Simulation summary

| crystal | symmetry | system | method | remark | result |
|---|---|---|---|---|---|
| isolated slab of 6 cation layers cleaved from bulk rutile TiO<sub>2</sub> (P42/mnm) along the (110) plane | - | 2×1 cell with bare faces: 1 Al substituted for Ti, 1 H_i, 38 Å² cell, dopant layer = 2nd cation layer from the surface | one-shot HSE06 on r2SCAN+rVV10 orbitals and geometries | not checked against measurements; the k-mesh can miss a band edge | ionisation energy (face near the dopants) 8.41 eV; ionisation energy (far face) 8.32 eV |
| Sb at the Σ11 (332)[1-10] symmetric tilt grain boundary in bcc Mo | - | solute coverage of one atom per 0.93 nm² | GGA-PBEsol | only its sign in r2SCAN was checked against measurements | Rice-Wang change in the work of separation per solute atom (negative if embrittling) (solute at its most stable site on either fracture surface) -2.42 eV |
| amorphous phase of In-Ga-Zn-O with 3:2:1 cation stoichiometry | - | O atom (bonded to 1 In, 1 Ga and 1 Zn; 3.56 Å from the defect) at an O vacancy (charge 0; the missing O was bonded to 3 In; nearest metals In at 1.9 Å, In at 1.9 Å, In at 2.5 Å, In at 3.0 Å and Ga at 3.4 Å) | LAK on r2SCAN geometries | such values missed their lab check; a learned potential made the glass | quadrupole coupling C_Q of ¹⁷O 5.75 MHz |
| single O<sub>2</sub> molecule on a free-standing h-BN monolayer with a triangular vacancy of six B and three N atoms, each of its 9 rim atoms terminated by one H | - | - | RPBE-D3(0) on r2SCAN+rVV10 geometries | r2SCAN+rVV10 missed its lab check on the few such cases measured | adsorption energy (in its physisorption well, negative if bound) -0.135 eV |
| wurtzite zinc monoxide | P6<sub>3</sub>mc | Cu<sub>Zn</sub>, total magnetic moment 2 μB for q = +1 and 1 μB for q = 0 | r2SCAN meta-GGA | - | mass-weighted displacement ΔQ between the charge states (+1/0) 1.36 amu^½ Å; largest displacement of an atom between the charge states (+1/0) 0.11 Å |
| polar orthorhombic hafnium(IV) oxide | Pca2<sub>1</sub> | W<sub>Hf</sub>, charge +1, spin 1/2, about C1 symmetry, nucleus: Hf with 7 O at 2.03 to 2.26 Å, 3.47 Å from the atom with the most spin | DD-PBE0 on HSE06 geometries | hardly checked against measurements for such a metal; the electron may be partly the host's own; the isotropic part lacks core polarization | isotropic ¹⁷⁷Hf hyperfine coupling a 12.8 MHz; axial ¹⁷⁷Hf hyperfine coupling b (A∥ = a + 2b) 0.34 MHz |
| Al<sub>3</sub>Ni<sub>2</sub> | P-3m1 | vacancy-assisted In migration, starting from In_Ni + V_Ni, lowest-energy pair with In moved to the Al site | r2SCAN meta-GGA | - | magnetic moment of In (at the transition state) 0 μB; relaxation volume (at the transition state) 17.1 Å³; shortest In-Ni distance (at the transition state) 2.71 Å; shortest In-Al distance (at the transition state) 2.73 Å |
| amorphous oxide of In and Zn in the atomic ratio 1:2 | - | O atom (bonded to 1 In and 3 Zn; 2.88 Å from the defect) at an O vacancy (charge +2; the missing O was bonded to 4 Zn; nearest metals Zn at 2.0 Å, Zn at 2.1 Å, Zn at 2.3 Å, Zn at 2.5 Å and Zn at 3.5 Å) | LAK on r2SCAN geometries | such values missed their lab check; a learned potential made the glass; includes a lasting rearrangement of the glass | quadrupole coupling C_Q of ¹⁷O 1.53 MHz |
| GaF<sub>3</sub>(01-12) with an extra GaF<sub>3</sub> formula unit | - | ligand transfer F* + HCl → Cl* + HF, which hands Cl to the added Ga atom (originally bonded to 6 F), simulation cell with a 2.01 nm² cross-section parallel to the surface | HSE06-D3(BJ)//r2SCAN+rVV10 | not checked against measurements; a surface atom is also pulled from its site | reaction energy (from the separated reactants to the adsorbed products, before desorption) -1.43 eV |
| H-decorated O vacancy near the interface of amorphous HfO<sub>2</sub> on amorphous Al<sub>2</sub>O<sub>3</sub> | - | 0.1 Å deep in a-Al<sub>2</sub>O<sub>3</sub>, measured from interface 1 | HSE06 hybrid DFT | one site in one model; the passivant doesn't stay bonded at the defect; the defect moves or rebonds away from this site; this method missed its lab check | isotropic O-17 hyperfine coupling of the atom with the most spin (charge state +4) -69.6 MHz |
| MgZnO<sub>2</sub> (Pmc21) with 12.5% of the Mg sites occupied by In (2.6×10²¹ cm⁻³) | - | ordered alloy, neutral dopants in a periodic supercell, undoped r2SCAN lattice parameters, without SOC | r2SCAN meta-GGA | the same calculation in HSE06 missed its lab check | rise of the absorption edge (undoped host with as many electrons in rigid bands) 1.588 eV; optical effective mass (undoped host with as many electrons in rigid bands) 0.601 m_e; unscreened plasma energy (undoped host with as many electrons in rigid bands) 2.46 eV |
| solid Ru(C9H15N2Si)2(cod) (C9H15N2Si has SMILES Cc1cc[n-]c(=N[Si](C)(C)C)c1) | - | 4 formula units per primitive cell of the C2/c molecular crystal | r2SCAN-D4//rev-vdW-DF2 | the same calculation in rev-vdW-DF2 missed its lab check on differences between like compounds | static sublimation energy (no vibrations) 148.5 kJ/mol; sublimation enthalpy at 298 K (estimated as the static energy minus 2RT) 143.6 kJ/mol; D4 dispersion part of the static sublimation energy 110.8 kJ/mol |
| germanium (Ge) | Fd-3m | W_Ge at the 30° Shockley partial, Burgers vector 1/6⟨112⟩, line along ⟨110⟩, glide plane (111), core structure: glide set, with its core atoms paired along the line, one defect per 16.1 Å of line | r2SCAN meta-GGA | - | distance from W to its nearest atom (in the bulk, charge 0) 2.48 Å; Löwdin charge of W (in the bulk, charge 0) 0.54 e; Hirshfeld moment of W (in the bulk, charge 0) 1.58 μB; relaxation volume (in the bulk, charge 0) 4.4 Å³ |
| disilicon dinitride oxide (Si<sub>2</sub>N<sub>2</sub>O) | Cmc2<sub>1</sub> | Co<sub>Si</sub>, charge +1, spin 3, about C1 symmetry, nucleus: Si with 1 O at 1.63 Å and 3 N at 1.71 Å, 3.18 Å from the atom with the most spin | DD-PBE0 on HSE06 geometries | the isotropic part lacks core polarization | isotropic ²⁹Si hyperfine coupling a -1.88 MHz; axial ²⁹Si hyperfine coupling b (A∥ = a + 2b) -0.75 MHz |
| CaF2 | Fm-3m | Na migration by the vacancy mechanism, path: the lowest for long-range travel, on Ca's site, paired with a vacancy of Ca, charge -3 | r2SCAN meta-GGA | the pair may not be bound; not checked against measurements | lowest principal value of the saddle's elastic dipole less the ground state's orientation average (positive if it expands the crystal) -1.8 eV; middle principal value of the saddle's elastic dipole less the ground state's orientation average (positive if it expands the crystal) 7.0 eV; highest principal value of the saddle's elastic dipole less the ground state's orientation average (positive if it expands the crystal) 11.7 eV |
| fluorinated anatase TiO2(101), with 5.2 terminal F and 5.2 bridging F per nm² | - | etch step *TiF2 + HF(g) → *TiF2-F + H (on 1 O) (HF splitting its H-F bond), 1.16 nm² cell | r2SCAN+rVV10 | - | length of the new Ti-F bond in the product 1.77 Å |
| gallium monoarsenide (GaAs) | F-43m | beryllium on the gallium site at the undissociated screw dislocation, Burgers vector 1/2⟨110⟩, line along ⟨110⟩, core structure: glide set, reconstructed with a double period, one defect per 16.0 Å of line | HSE06 on r2SCAN geometries | the same calculation in r2SCAN missed its lab check in Si | binding energy to the dislocation (positive if they attract, Fermi level 0.17 eV above the valence band) 0.89 eV; binding energy to the dislocation (positive if they attract, Fermi level 1.16 eV above the valence band) 0.07 eV |
| beta-trisilicon tetranitride | P6<sub>3</sub>/m | Rh<sub>Si</sub>, charge 0, spin 1/2, about Cs symmetry, nucleus: Si with 4 N at 1.71 to 1.75 Å, 2.96 Å from the atom with the most spin, mean of 2 alike | PBEsol on HSE06 geometries | the isotropic part lacks core polarization | isotropic ²⁹Si hyperfine coupling a -9.31 MHz; axial ²⁹Si hyperfine coupling b (A∥ = a + 2b) -0.88 MHz |
| bixbyite yttrium sesquioxide | - | Si<sub>Y</sub>, 6-coordinate Y site, mean Y–O bond length 2.28 Å, spin-only moments 1 μB (charge 0) and 0 μB (charge -1), charge 0 in a higher-lying local minimum | r2SCAN meta-GGA | it has rearranged away from the named sites; one charge is never the lowest (negative U); the host also self-traps holes; such energies were too low in their lab check | vertical emission energy if radiative (hole capture at charge -1) 1.69 eV; vertical photoionization energy (hole release from charge 0) 4.44 eV |
| c-elemental silicon | - | Zn<sub>Si</sub> | r2SCAN meta-GGA | may be far off, from a poor partition | Bader charge of the Zn atom (defect charge 0) 0.05 e; Bader charge of the Zn atom (defect charge -1) 0.00 e; Bader charge of the Zn atom (defect charge -2) -0.01 e |
| tetragonal PbZr<sub>0.5</sub>Ti<sub>0.5</sub>O<sub>3</sub>(001) thin film (space group P4mm) with chromium (001) top and bottom electrodes shorted together | - | 16 cation planes thick, ending in (Zr,Ti)O2 below and PbO above, ordered alloy, bcc Cr strained to fit the film, abrupt single-domain model, polarized away from the top interface | LDA on r2SCAN+rVV10 geometries | not checked against measurements; sensitive to spin; carriers spilled into the film in r2SCAN+rVV10, so barriers and fields reflect a pinned band edge, not the interface | out-of-plane electric field in the film (negative if it opposes the polarization) -0.8 MV/cm |
| abstraction Al(CH<sub>3</sub>)<sub>2</sub>Cl(g) + F(g) → Al(CH<sub>2</sub>)(CH<sub>3</sub>)Cl(g) + HF(g) | - | - | ωB97M-V//ωB97X-D3(BJ) | - | reaction enthalpy at 298 K -146.7 kJ/mol; Gibbs energy of reaction at 100 °C and 1 bar -152.5 kJ/mol; Gibbs energy of reaction at 200 °C and 1 bar -154.6 kJ/mol; Gibbs energy of reaction at 300 °C and 1 bar -156.9 kJ/mol; Gibbs energy of reaction at 400 °C and 1 bar -159.2 kJ/mol |
| Si–N scission of a water-solvated silicon nitride cluster (SiF<sub>3</sub>-N(SiH<sub>3</sub>)<sub>2</sub>) by H<sub>3</sub>PO<sub>4</sub> in combination with the H<sub>3</sub>O⁺ cation | - | 3 additional explicit water molecules, 1 M preassociated etchant, associative pathway | B3LYP-D4/C-PCM | this method missed its lab check; ωB97M-V's Si-N barriers are far below those from measured etch rates | Gibbs energy rise at 25 °C (between the two points that set ωB97M-V's barrier) 37.2 kJ/mol |
| CuAu-I ordered In<sub>0.5</sub>Ga<sub>0.5</sub>As | - | Be<sub>Ga</sub>–V<sub>As</sub> complex, ordered alloy, lowest-energy configuration for each charge state | HSE06 hybrid DFT | not checked against measurements | change in formation energy at a hydrostatic volume change of -1.5% (charge 0) -139 meV; change in formation energy at a hydrostatic volume change of +1.5% (charge 0) 121 meV; change in formation energy at -2% biaxial strain in the (001) plane (charge 0) -288 meV; change in formation energy at +2% biaxial strain in the (001) plane (charge 0) 217 meV; change in formation energy at -1% strain under uniaxial stress along [100] of the tetragonal cell in the most favourable orientation (charge 0) -144 meV; change in formation energy at +1% strain under uniaxial stress along [100] of the tetragonal cell in the most favourable orientation (charge 0) -24 meV |
| hydroxylated α-Al2O3(0001), with 15.3 bridging OH per nm² | - | reaction O-H* + (O)2Ta(NtBu)(NEt2)* → (O)3Ta(NtBu)* + HNEt2 (later ligand exchange; following O-H* + Ta(NtBu)(NEt2)3 → O-Ta(NtBu)(NEt2)2* + HNEt2 and then O-H* + O-Ta(NtBu)(NEt2)2* → (O)2Ta(NtBu)(NEt2)* + HNEt2; the grafted Ta is bonded to two O and one OH of the surface), 1.37 nm² cell | r2SCAN+rVV10 | not checked against measurements | reaction energy (to the separated products) 0.61 eV; reaction energy (to the adsorbed products, before desorption) -0.45 eV; desorption energy of the gaseous product 1.07 eV |
| gas-phase reaction LaCp2Et → LaCp2 + Et | - | - | a collision-limit estimate on CCSD(T)//PBE0-D3(BJ) | not checked against measurements; a large T1 diagnostic | log10 of an upper bound on the high-pressure rate constant in s⁻¹ (200 °C) -9.8; log10 of an upper bound on the high-pressure rate constant in s⁻¹ (300 °C) -4.7; log10 of an upper bound on the high-pressure rate constant in s⁻¹ (400 °C) -1.2 |
| near-interface Ga vacancy in a pseudomorphic Al<sub>0.25</sub>Ga<sub>0.75</sub>N/GaN(0001) heterostructure | - | 1.6 Å deep on the Al<sub>0.25</sub>Ga<sub>0.75</sub>N side of interface 1 with Ga-polar (0001) GaN, 4 N neighbours | r2SCAN meta-GGA | one site in one model; the defect moves or rebonds away from this site; a broken-symmetry spin state; the same calculation in HSE06 missed its lab check | effective correlation energy U (charge +2) -0.49 eV; effective correlation energy U (charge +1) 0.11 eV |
| amorphous In-Ga-Zn oxide (In:Ga:Zn = 1:3:6) | - | O atom (bonded to 1 In, 1 Ga and 2 Zn; 3.55 Å from the defect) at interstitial H (charge +1; as a hydroxyl; nearest metals Zn at 2.2 Å, Zn at 2.4 Å, Ga at 2.4 Å, In at 2.7 Å and Zn at 2.8 Å) | LAK on r2SCAN geometries | such values missed their lab check; a learned potential made the glass; the sign means little, as η is near 1 | quadrupole coupling C_Q of ¹⁷O 4.03 MHz |
| ZnTe (F-43m) with In on 3.12% of the Zn sites (5.6×10²⁰ cm⁻³) | - | periodic array of neutral dopants, at the undoped r2SCAN+rVV10 lattice, no spin-orbit coupling | r2SCAN meta-GGA | not checked against measurements; its carriers are neither clearly free nor bound | energy of the conduction valley at L relative to the band edge (undoped host) 0.355 eV |
| amorphous phase of In-Ga-Zn-O with 4:1:1 cation stoichiometry | - | O atom (bonded to 3 In and 1 Ga; 3.28 Å from the defect) at an O vacancy holding one H (charge -1; as H on metal; the missing O was bonded to 2 In, 1 Ga and 1 Zn; nearest metals In at 1.7 Å, Ga at 1.8 Å, Zn at 2.3 Å, In at 2.5 Å and Zn at 3.8 Å) | r2SCAN meta-GGA | not checked against measurements; a learned potential made the glass; metals trap two of the electrons, and in HSE06 such forms are almost never as stable as charge +1; without the cell's charged background, about 0.2 eV higher per unit of positive charge; with the core hole its sign may differ | initial-state O 1s binding-energy shift (relative to its element's mean in the defect-free film) 0.67 eV; initial-state O 1s binding-energy shift (relative to the same atom without the defect) 0.13 eV |
| monoclinic zirconium(IV) oxide | - | Ge<sub>Zr</sub>–Ge<sub>Zr</sub> complex, charge -1, spin 1/2, about C1 symmetry, nucleus: O with 1 Ge at 1.83 Å and 2 Zr at 2.11 to 2.18 Å, 1.83 Å from the atom with the most spin | DD-PBE0 on HSE06 geometries | this charge is never the stable one | isotropic ¹⁷O hyperfine coupling a -50.9 MHz; axial ¹⁷O hyperfine coupling b (A∥ = a + 2b) -11.4 MHz; quadrupole coupling eQVzz/h of ¹⁷O -4.79 MHz; net spin on the atom (in its Voronoi cell) 0.068 electrons |
| tetragonal (P42/nmc) HfO<sub>2</sub>:Gd,F with Gd at a cation-site fraction of 6.25% and F at an anion-site fraction of 3.12% | - | fully relaxed, single Hf<sub>30</sub>Gd<sub>2</sub>O<sub>62</sub>F<sub>2</sub> SQS | HSE06 on r2SCAN+rVV10 geometries | not checked against measurements; 4f levels left out | calculated band gap (counting any defect levels) 6.18 eV |